First-principles data

Q: What does DFT-r2SCAN give for monoclinic La2C2F (space group C2/c, monoclinic)?
A: The total magnetic moment per atom is 0.00 μ_B/atom.

Task: estimate the DFT-r2SCAN result for tetragonal GdCe2Si2 (space group P4/mbm, tetragonal).
Answer: volume per atom 25.8 Å^3/atom

Task: estimate the DFT-r2SCAN result for orthorhombic CuRu4Ta3 (space group Pmmm, orthorhombic).
Answer: formation energy from the elements -0.35 eV atom⁻¹

Task: estimate the DFT-r2SCAN result for orthorhombic Y3Si4 (space group Immm, orthorhombic) (spin-restricted).
Answer: computed Eg 0.00 eV

Q: What does DFT-HSE06 give for wadeite-type HfRb2Si3O9?
A: The computed Eg is 6.75 eV.

Task: estimate the DFT-r2SCAN result for tetragonal SnNiMgO4 (space group P4_122, tetragonal).
Answer: volume per atom 11.4 Å^3/atom

Task: estimate the r2SCAN+rVV10 result for the (112) surface of LiSiBO4 (space group I-4).
Answer: E_surf 1.44 J m⁻²

Task: estimate the G0W0 with spin-orbit coupling result for 4H-tin diselenide (space group P6_3mc, hexagonal).
Answer: computed Eg 0.87 eV
In experiments on SnSe2 (P-3m1), the band gap is 1.0 eV.

Q: What does DFT-r2SCAN give for defect chalcopyrite Al2HgS4?
A: The bulk modulus K is 44 GPa.

Task: estimate the DD-RSH-CAM with spin-orbit coupling result for beta-CsBiS2 (space group P21/c).
Answer: computed DD-RSH-CAM direct–fundamental gap difference Eg,dir − Eg 0.19 eV

Task: estimate the r2SCANh result for monoclinic Ti5ZrZn4O16 (space group Cm, monoclinic).
Answer: total magnetic moment per atom 0.00 μ_B/atom

Q: What does a hydrogen-like model (on r2SCAN+rVV10's band mass) give for Ga_Si in monoclinic CdAg2SiSe3S (space group Cm, monoclinic) (remark: a hydrogen-like estimate)?
A: The acceptor ionization energy is 0.11 eV and the depth of the defect's deepest level from the nearer band edge is 0.11 eV.